Calculated properties

Sr3GeSe (space group Pnma)
functional: r2SCAN meta-GGA
formation energy: -1.24 eV/atom

AlB2-type VB2 (space group P6/mmm), temperature: 1600
functional: PET-MAD corrected by r2SCAN, by classical dynamics
mean linear thermal expansion from 300 K to 1600 K in dynamics under a potential corrected by DFT: 10.0 10⁻⁶/K

YAsO4 (space group Cmcm)
functional: HSE06 hybrid DFT
complexity factor of the electrons in HSE06: 1
electron mass in HSE06, in the lightest direction: 0.43 mₑ
electron mass in HSE06, in the heaviest direction: 0.53 mₑ
least vertical distance from the electrons' band to the next, near its edge, in HSE06: 0.84 eV
assured complexity factor of the electrons in HSE06: 1
assured density-of-states mass of the electrons in HSE06: 0.47 mₑ

Bi2Hf35Ti11O96 (space group Cm)
functional: r2SCAN meta-GGA
formation energy: -3.54 eV/atom

lead pyroarsenate (space group Imma)
functional: r2SCAN meta-GGA
bulk modulus: 164 GPa

Mn4NiBi2 (space group I4/mcm)
functional: r2SCAN meta-GGA
shear modulus: 33 GPa
Young's modulus: 85 GPa

LiBaMgGaSiN4 (space group I41/a)
functional: r2SCAN+rVV10
density: 4.83 g/cm³
energy above competing phases: 90 meV/atom
cohesive energy: 4.63 eV/atom

Rb5Mn2O8(O2)2 (space group P-1)
functional: r2SCAN meta-GGA
largest atomic moment: 0.74 μB
magnetisation: 0.00 T
lead of parallel spins over the best other order: -1 meV per magnetic atom

CaNbO3 (space group P-1)
functional: r2SCAN meta-GGA
magnetic moment: 0.00 μB/atom

Na3BO3 (space group P63/m)
functional: r2SCAN meta-GGA
formation energy: -2.11 eV/atom

BaLaMgTaO6 (space group R3)
functional: HSE06 hybrid DFT
magnetic moment: 0.00 μB/atom

Ba5Sc6O14 (space group Cmc21)
functional: HSE06 hybrid DFT
calculated band gap: 5.06 eV

NaLaTi2Bi2O2 (space group P4/nmm)
functional: a learned potential, on slabs that it relaxed and DFT didn't
mean surface energy of the equilibrium shape, from slabs that a learned potential relaxed and DFT didn't: 0.56 J/m²
share of the equilibrium shape on its main form of face, from slabs that a learned potential relaxed and DFT didn't: 60 %
flatness of the equilibrium shape, from slabs that a learned potential relaxed and DFT didn't: 3.46
elongation of the equilibrium shape, from slabs that a learned potential relaxed and DFT didn't: 1
sphericity of the equilibrium shape, from slabs that a learned potential relaxed and DFT didn't: 0.72

MgNi4P2 (space group P42/mnm), (221) surface
functional: RPBE
adsorption energy of CH3 by RPBE: 0.39 eV

In2TeSe (space group R3m)
functional: HSE06 hybrid DFT
calculated least direct gap: 0.94 eV
calculated band gap with spin-orbit coupling: 0.85 eV

ZnAl2SnAs4 (space group I-4)
functional: r2SCAN meta-GGA
shear modulus: 40 GPa
Young's modulus: 101 GPa